| Compound | Method | abs(d33) [pC/N] |
|---|---|---|
| zinc blende magnesium selenide | r2SCAN+rVV10, for one domain at 0 K | 0.0 |